With r2SCAN, we obtain for K₂W₃O₉(TeO₃) (P2₁/c) a 5p orbital population per Te atom (occupied states) of 1.8, a VBM-referenced center of mass of the occupied Te 5p partial DOS of -3.79 eV, a 2p orbital population per O atom (occupied states) of 4.9 and a VBM-referenced center of mass of the occupied O 2p partial DOS of -2.54 eV.
With r2SCAN, we obtain for NiAu3Zn6 (P21/m) a worst-axis resistivity scaling figure of merit ρ_0 × λ of 16.2 ×10⁻¹⁶ Ω m².